Simulation summary

1. MnCo2Tl3 [P4/mmm]: vdW-DF-cx theoretical bandgap energy 0.00 eV
2. orthorhombic Ga₄InAlCu₂La₂ [Pmm2, #25], constrained to the La₂Au₂AlInGa₄ lattice: HSE theoretical bandgap energy 0.00 eV
3. Zn5SeTe4 [I-4]: GGA-PBEsol theoretical bandgap energy 1.18 eV
4. zircon-type yttrium vanadate, (100)-plane biaxial strain: +1%: SCAN theoretical bandgap energy 3.32 eV [measured: unstrained YVO4 (I41/amd): band gap 3.8 eV]
5. tetragonal Pd₂BaAsSb [I4/mmm, #139]: LAK theoretical bandgap energy 0.00 eV
6. rhombohedral CdKN₃O₆ [R3, #146]: HSE theoretical bandgap energy 4.01 eV
7. rhombohedral In₄SeS [R3̄m, #166], P = 4 GPa: HSE theoretical bandgap energy 0.00 eV
8. C14H14N4O4 [P-1], +3% biaxial strain in the (001) plane, other dimensions held: r2SCAN+rVV10 theoretical bandgap energy 1.90 eV